GGA-PBEsol predicts that TiO₂ in the rutile structure with In on 4 of the Ti sites and vacancies on 2 of the O sites in 8 formula units (lowest arrangement found, stress-free, space group Imma) (remark: not checked against measurements; the rutile cell is probably only metastable) has a calculated band gap of 2.69 eV.

HSE06 on r2SCAN+rVV10 geometries predicts that an antiparallel bilayer of InSe in AbbA CbbC stacking (stacking sequence read from the bottom up, capital letters denote anions) (remark: not checked against measurements) has a calculated band gap of 1.85 eV.